DFT results

N on O's site with added F near the interface of amorphous HfO2 on amorphous In2O3, 5.5 Å into the amorphous In2O3 from interface 1
functional: DFT-HSE06
remark: one site in one model; one charge is only metastable; the glass itself may hold the carrier; includes a wider rearrangement of the stack; an unsure charge correction; its depth differs with its charge; this method missed its lab check
thermodynamic transition level ε(+6/+5) relative to the valence band maximum of amorphous In$_{2}$O$_{3}$: 2.91 eV